Simulation summary

The (110) surface of IrPt8 [I4/mmm] (17.6 Å film) was studied in vdW-DF2, where its work function equals 5.60 eV. A neutral missing Co atom (next to 6 Al and 2 Ga) in Al5GaCo6 [Cmmm] (cell size N_atoms = 36) was studied in DFT-r2SCAN (remark: doubtful: the average over energy may be far from the value at the Fermi level itself, and can even change the other way), where its density of states within about 0.4 eV of the Fermi level equals 0.382 states/eV per atom. Within DFT-PBEsol, the (110) AgIr2Mg3 surface [P4/mmm] (9.0 Å thick film) is found to have a work function of 4.10 eV. Within DFT-PBEsol, substitutional Pb on the Sn site (site 5 of 5) in Sn5Ge8C [Cm] (site fraction 1/15) is found to have a density of states within about 0.4 eV of the Fermi level of 0.124 states/eV per atom. Within PET-OMat-S (machine-learned potential), a neutral Mo-on-W antisite defect (next to 4 Mo and 4 W) in MoW3 [P4/mmm] (32-atom supercell, W-rich conditions) is found to have a formation energy of 0.03 eV. Within DFT-PBEsol, Nb2LiKO6 [R3] is found to have a bulk modulus of 52 GPa. Within DFT-PBEsol, Sc5MgN6 [C2/m] is found to have a theoretical band gap of 0.00 eV. Substitutional Hf on the Zr site (15-fold site) in IrZr3N [Cmcm] (site fraction 1/18) was studied in r2SCAN+SOC (remark: doubtful: it includes the strain energy of another functional's geometry), where its substitution energy equals -0.07 eV. Within BLYP, Ge5SSe3Te [R3m] is found to have a mean electron effective mass of 0.28 m_e. Substitutional Bi on the Hg site in stannite HgCu2SiTe4 (site fraction 1/5) was studied in mBEEF (remark: doubtful: it includes the strain energy of another functional's geometry), where its substitution energy equals 1.36 eV. Within MS2, substitutional Sr on the K site (site 2 of 2) in HfCaK2Se4 [P2/m] (site fraction 1/8) (remark: doubtful: it includes the strain energy of another functional's geometry) is found to have a substitution energy of -1.24 eV. Within DFT-HSE06, Ge2Si5C [P3m1] is found to have a density of states within about 0.4 eV of the Fermi level of 0.034 states/eV per atom. the (110) GaRuCrV surface [F-43m] (6.3 Å thick film) was studied in DFT-r2SCAN (remark: doubtful: it includes the strain energy of another functional's geometry), where its surface energy equals 2.12 J/m2. A neutral Sb-on-P antisite defect (site 2 of 3) in In7P3As3Sb [Imm2] (cell size N_atoms = 28) was studied in DFT-HSE06, where its theoretical widest gap near the Fermi level equals 0.537 eV and its theoretical gap between filled and empty levels equals 0.537 eV. Within DFT (LDA), substitutional Re on the In site in InNb3 [Pm-3n] (site fraction 1/8) is found to have a density of states within about 0.4 eV of the Fermi level of 1.172 states/eV per atom. A neutral Mo interstitial in NbMo3S2Se6 [P3m1] (36-atom cell, from the pure elements) was studied in rMS-RPBEl (remark: doubtful: it includes the strain energy of another functional's geometry), where its formation energy equals 1.57 eV.